compound & space group & case & method & remark & ²⁹Si Fermi contact term [MHz] & ²⁹Si dipolar hyperfine coupling T (A∥ = a$_{iso}$ + 2T) [MHz] \\
\hline
diamond cubic silicon & Fd$\bar{3}$m, cubic & defect pair of a substitutional Sb impurity and interstitial C, charge 0, spin 1/2, about Cs symmetry, nucleus: Si with 4 Si at 2.34 to 2.36 Å, 5.69 Å from the atom with the most spin, mean of 2 alike & HSE06 & the isotropic part lacks core polarization & -13.5 & -1.02 \\